DFT results

1. HgIn2O4 (Fd-3m), (100) surface: r2SCAN+rVV10 EA (semi-local DFT) 5.62 eV, IE (semilocal DFT) 6.28 eV
2. Zr3Pb (I-4): DFT-r2SCAN mass density 8.27 g/cc, energy relative to competing phases 38 meV per atom, E_coh per atom 5.19 eV per atom, DOS at the Fermi level 1.11 per eV per atom